First-principles data

Task: estimate the vdW-DF2 result for Cd1 La4 Ni1 O4 (Cmmm) (remark: doubtful: the cell and its end members may not have kept one structure).
Answer: energy relative to the composition-weighted average of La2CdO2 and La2NiO2 in their I4/mmm forms 20.16 meV/atom